First-principles data

At the r²SCAN level, YRuGa (space group P-62m) (on the lattice of ScRuGa) shows an electronic DOS in a window of about ±0.2 eV centered on the Fermi energy of 0.601 states/eV per atom. At the HSE12s+SOC level, Al8LuZr3 (space group P3m1, no. 156) shows an electronic DOS in a window of about ±0.4 eV centered on the Fermi energy of 0.328 states/eV per atom.